{"formula": "Cs2PdI2Br4", "sg": "I4/mmm, no. 139", "xc": "HSE06", "calculated widest gap near the Fermi level [eV]": 1.483, "calculated gap between filled and empty levels [eV]": 1.483}
{"formula": "Li3Tl", "sg": "Fm-3m, no. 225", "case": "neutral oxygen interstitial defect, 32-site supercell", "xc": "TASK", "density of states within about 0.4 eV of the Fermi level [states/eV per atom]": 0.319}